First-principles data

## InTaO3 (space group #12)
the Bethe-Salpeter equation for an X-ray absorption spectrum (on r2SCAN's bands) results
Bethe–Salpeter O 1s photoabsorption cross section at the lowest-energy peak: 2.25 Mb

## W2O3I4 (space group #12)
r2SCAN+D4 results
remark: the magnetic order is undecided
net magnetization: 0.03 Bohr magnetons per atom

## ScInS3 (space group R-3)
Boltzmann equation in r2SCAN+rVV10 results
relative coherence contribution to the lattice thermal conductivity at 300 K (dispersion-corrected r2SCAN): 6.75 %
ratio of maximum to minimum directional lattice thermal conductivity at 300 K from the Boltzmann transport equation with the r2SCAN functional: 1.16
lattice contribution to the thermal conductivity along the least conducting axis at 300 K, calculated by solving the BTE with the r²SCAN functional: 3.12 W m⁻¹ K⁻¹
mean fractional phonon linewidth ⟨Γ/ω⟩ at T = 300 K from vdW-corrected r²SCAN: 2.5 %
isotropic average of the lattice thermal conductivity tensor at 300 K (Boltzmann transport, r2SCAN meta-GGA): 3.29 W m⁻¹ K⁻¹

## AlHf4N3 (space group #194)
isotropic Eliashberg theory in r2SCAN results
superconducting transition temperature from isotropic Eliashberg theory: 0.6 K